Computed values

K2LiAgSe2 (Ibam, #72) was studied in r2SCAN+rVV10 shifted to the HSE06 gap, where its refractive index in the long-wavelength limit equals 2.17, its high-frequency dielectric constant equals 4.69, its real refractive index (589 nm) equals 2.32, its birefringence in the long-wavelength limit equals 0.013, its birefringence at 589 nm equals 0.031 and its direct absorption onset at α = 1 μm⁻¹ equals 2.46 eV.
C10H9AuBrNS (P-1) was studied in r2SCAN+rVV10 shifted to the HSE06 gap, where its refractive index in the long-wavelength limit equals 1.93, its high-frequency dielectric constant equals 3.71, its real refractive index (589 nm) equals 2.00, its birefringence in the long-wavelength limit equals 0.468, its birefringence at 589 nm equals 0.545 and its Abbe number equals 17.